compound, symmetry, case, method, remark, result, measured
Y2Co2In, C2/c, -, PBEsol, -, cell volume per atom 19.2 Å³ per atom, -
HfZrS4, C2/m, "sheet, 2 layers", HSE06+D3, -, theoretical minimum vertical band gap 1.959 eV, -
Zr6TiVN2, Cm, -, PET-OMat-S (machine-learned potential), doubtful: the cell and its end members may not have kept one structure, "energy of mixing ΔE_mix (reference states: Zr3TiN and Zr3VN, both in space group C2/m) 5.509 meV per atom", -
Zn6Au4Sr, P-6m2, -, PBEsol+D3(BJ), -, electronic DOS in a window of about ±0.4 eV centered on the Fermi energy 0.367 states/eV per atom, -
Hg2MgTe3(100) surface, Cmc2_1, 6.9 Å film, TM, -, CBM depth below vacuum 3.70 eV, -
IrSn, P-3m1, "Mg substituting for Sn, 1 in 18", HISS, -, electronic DOS in a window of about ±0.4 eV centered on the Fermi energy 0.287 states/eV per atom, -
NiRh4, Immm, -, r2SCAN, -, enthalpy of formation 0.04 eV per atom, -
VZrSe4, P2/m, "2D form, 2 layers", HISS, -, theoretical energy gap 0.00 eV, -
AgSbTe2 (silver antimony telluride), I4_1/amd, "germanium replacing antimony, 1 in 8", r2SCAN, -, "⟨dNN⟩ (dopant site, 6-fold coordination) 3.026 angstrom; change in cell volume per atom -1.474 %", -
SrMgAg, P4/nmm, "(100) surface, 11.3 Å film", HSE06, doubtful: it includes the strain energy of another functional's geometry, surface formation energy 0.60 J/m², -
CuAuO2, P63/mmc, "S substituting for O, 1 in 16", r2SCAN, -, ΔE_sub 1.92 eV, -
VFrTe2, C2/c, -, r2SCAN, -, enthalpy of formation -0.83 eV per atom, -
NiHf2Ge2(010) surface, C2/m, 7.8 Å film, r2SCAN, -, E_vac − EF 4.39 eV, -
CoScP, Pnma, "neutral scandium vacancy defect, 24-atom cell", HSE06, -, electronic DOS in a window of about ±0.4 eV centered on the Fermi energy 0.439 states/eV per atom, -
infinite-layer CuCaO2, -, "silver replacing calcium, 1 in 8", r2SCAN, -, ΔE_sub 6.71 eV, -
RuTiSr3O7, I4mm, -, PBEsol, -, electronic DOS in a window of about ±0.4 eV centered on the Fermi energy 0.283 states/eV per atom; highest spin magnetic moment among all atomic sites 0.000 Bohr magnetons, -
ZnCaBa, C2/m, -, SCAN+rVV10, doubtful: it includes the strain energy of another functional's geometry, enthalpy of formation -0.12 eV per atom, -
MgLa2NbO6, R-3, "(11-20) surface, 5.7 Å film", r2SCAN, -, mean distance to the closest neighbouring atom 2.029 angstrom; vertical distance between the film's topmost and bottommost nuclei 4.905 angstrom; smallest interatomic separation 1.884 angstrom, -
Sr3In4Ge2, C2/m, "(110) surface, 17.2 Å film", SG4, -, electronic DOS in a window of about ±0.2 eV centered on the Fermi energy 0.226 states/eV per atom, -
Hf2InSc3N6, Pm, "neutral scandium on the hafnium site (site 1 of 2), 24-atom cell", HSE06, -, electronic DOS in a window of about ±0.4 eV centered on the Fermi energy 0.136 states/eV per atom, -
Pd2LaSbP, Cmme, -, r2SCAN+SOC, -, electronic DOS in a window of about ±0.4 eV centered on the Fermi energy 0.361 states/eV per atom, -
TiNi2Si6, P-3m1, "Hf substituting for Ti, 1 in 4", r2SCAN, -, "a 3.705 angstrom; unit-cell parameter c 10.76 angstrom; ⟨dNN⟩ (dopant site, 8-fold coordination) 2.700 angstrom; change in cell volume per atom 0.999 %", -
Gd2CCl, R-3m, "(11-20) surface, 7.3 Å film", r2SCAN, -, electronic DOS in a window of about ±0.2 eV centered on the Fermi energy 0.221 states/eV per atom; spin polarization ratio near the Fermi energy 92.89 %; highest spin magnetic moment among all atomic sites 7.118 Bohr magnetons, -
Fe3O4 (ferroferric oxide), Fd-3m, -, r2SCAN, -, electronic DOS in a window of about ±0.4 eV centered on the Fermi energy 0.474 states/eV per atom; spin polarization ratio near the Fermi energy -99.89 %; highest spin magnetic moment among all atomic sites 3.962 Bohr magnetons, "ordered moment = 3.7 μB (powder, for Fe, 298 K, B (octahedral) site, room temperature uncertain)"
ZnGeO3, Pnma, "Ga substituting for Ge, 1 in 8", r2SCAN, -, ΔE_sub 1.25 eV, -
In2Cu2Pd2TiZr, P-4m2, "lead replacing indium (14-fold site), 1 in 8", PET-OMat-S (machine-learned potential), -, ΔE_sub 0.77 eV, -
Ni5Pd3Ge4, Pm, "platinum replacing palladium (site 1 of 3), 1 in 6", optB88-vdW, -, electronic DOS in a window of about ±0.4 eV centered on the Fermi energy 0.489 states/eV per atom, -
Ta2Ir2Au, P4/mbm, "neutral Au vacancy, 30-atom cell", r2SCAN+D3(BJ)-ATM, -, electronic DOS in a window of about ±0.4 eV centered on the Fermi energy 0.558 states/eV per atom, -
Bi2GaHf6(10-10) surface, P-62m, 19.7 Å film, HSE12s, -, electronic DOS in a window of about ±0.2 eV centered on the Fermi energy 0.552 states/eV per atom, -
Bi4In2Ba3, -, "(010) surface slab, about 7 Å thick (on the ordered crystal's own axes), with Ga for the outermost In", HSE06, -, CBM depth below vacuum 2.92 eV, -
Ru6V5Mg(001) surface, Immm, 18.9 Å film, PBEsol, -, surface formation energy 2.94 J/m², -
CaGe3S4, Pm, "aluminum replacing germanium (site 1 of 3), 8.33% Al", HSE06, -, theoretical largest spacing between adjacent energy levels near the Fermi level 0.609 eV; theoretical energy of the lowest unoccupied state relative to the highest occupied state 0.000 eV, -